formula	functional	remark	TS Mo···H distance (bond cleavage) [Å]	imaginary frequency of the transition state (magnitude, rigid slab) [cm⁻¹]	Q_ads^TS (Bader, net) [e]	ZPE(TS) − ZPE(reactant state) [eV]
the reaction MoHCp(CO)3* → MoCp(CO)3* + H* on Mo(110)	rev-vdW-DF2	it probably has a faster way to split	2.08	382	-2.78	-0.04